Calculated properties

Cs4Sn3PbBr12 (space group I4/m); LDA; directionally averaged hole effective mass (harmonic mean): 0.113 m_0
hexagonal Na<sub>3</sub>Ca<sub>3</sub>AlSb<sub>4</sub> (space group P6<sub>3</sub>mc), neutral H<sub>i</sub> center, supercell size: 44 atoms, reference: pure elements; LDA (remark: doubtful: it includes the strain energy of another functional's geometry); formation energy: 0.77 eV
monoclinic NbW<sub>2</sub>S<sub>3</sub>Te<sub>3</sub> (space group Cm), neutral V<sub>S</sub> center (site 2 of 3), supercell size: 27 atoms, reference: pure elements; vdW-DF3-opt2 (remark: doubtful: it includes the strain energy of another functional's geometry); formation energy: 3.27 eV
trigonal W<sub>3</sub>VS<sub>4</sub>Se<sub>4</sub> (space group P3m1), neutral v<sub>W</sub> center (next to 6 Se), supercell of 36 atoms; r²SCAN+D3(BJ); density of electronic states g(E) within roughly 0.4 eV on either side of the Fermi level: 0.303 states/eV per atom; spin polarization near the Fermi level: -11.58 %; net spin magnetisation per cell: 3.009 Bohr magnetons; maximum site-projected spin moment: 0.983 Bohr magnetons
In3GaPAs3 (space group Cm), (010) surface, 10.5 Å film; HSEsol; ionization potential: 5.40 eV
ReOCl4 (space group I4); evGW0@r²SCAN; calculated width of the largest electronic gap close to E<sub>F</sub>: 2.441 eV; calculated occupied-unoccupied gap: 2.441 eV
tetragonal AgAl<sub>3</sub>(110) slab (space group P4/nmm), 8.1 Å thin film; r2SCAN; density of electronic states g(E) within roughly 0.2 eV on either side of the Fermi level: 0.415 states/eV per atom
IrPt2S6 (space group C2/m); r²SCAN+D3(BJ); unit cell dimension a: 10.79 Å; lattice parameter b: 3.524 Å; c lattice constant: 9.794 Å